DFT results

Formula  Case  Method  Wiberg bond index (WBI) for the Al-O bond to the departing group
Al2O3 model cluster AlF2(H2O)-OAl(OH)2(H2O) at the second transition state of its aluminum–oxygen bond scission by HF in aqueous medium  3 further explicit waters, etchant at 1 mol/L, a path on which the metal first binds the new group; at this point: Al-O breaks  ωB97M-V/SMD//B3LYP-D4  0.09